Computed values

## Al₄NiPt₂Cu (#47)
hybrid DFT (HSE06) results
volume: 13.4 Å³/atom

## NbTe₃ (#63)
DFT-LDA results
density of states N(E) averaged over approximately E_F ± 0.2 eV: 0.445 states/eV per atom

## Mo₁₃Ti₃ (#38), vanadium-for-Mo substitution (site 6 of 7), 1 in 26
SevenNet-l3i5 (machine-learned potential) results
energy of substitution: 0.03 eV

## Au₃GeSb (#2)
MACE-MPA-0 (machine-learned potential) results
remark: doubtful
formation energy per atom: 0.02 eV atom⁻¹

## ordered In₀.₇₅Al₀.₂₅As (#166), neutral missing As atom (next to 3 Al and 3 In), 32-atom cell
DFT (r2SCAN) results
average displacement of first-nearest-neighbor atoms away from the defect site: 0.187 Å
maximum host-atom displacement Δr_max: 0.254 Å

## Mn7VB8 (Cc), far pair
hybrid DFT (HSE06) results
remark: doubtful: it includes the strain energy of another functional's geometry
E(pair) − E(isolated defects): 0.077 eV

## TaSn2PtSe8 (Pm)
HSE06+D3(BJ) results
density of states N(E) averaged over approximately E_F ± 0.4 eV: 0.168 states/eV per atom

## ordered InTe₀.₅Se₀.₅ (#8)
r²SCAN+D3(BJ) results
remark: doubtful: it relaxed to a cell whose proportions differ from the given one's by over 8%
formation energy per atom: -0.52 eV atom⁻¹

## BiCaSbO₆ (#149)
SCAN results
volume: 14.0 Å³/atom

## Zn₄Pd₂Pt₃(11-20) surface (#164), 4.3 Å film
r²SCAN+D3(BJ)-ATM results
density of states N(E) averaged over approximately E_F ± 0.2 eV: 0.387 states/eV per atom

## MgCdZn4Te6 (P1), neutral H interstitial, 36-atom cell
hybrid DFT (HSE06) results
calculated maximum gap around the Fermi energy: 1.218 eV
calculated E_LUMO − E_HOMO: 0.763 eV
total spin moment m_s of the cell: 1 Bohr magnetons
highest spin magnetic moment among all atomic sites: 0.140 Bohr magnetons

## Ti4H3F5 (P-43m)
SevenNet-0 (machine-learned potential) results
highest Γ-point phonon frequency of the simulation cell: 1282 cm⁻¹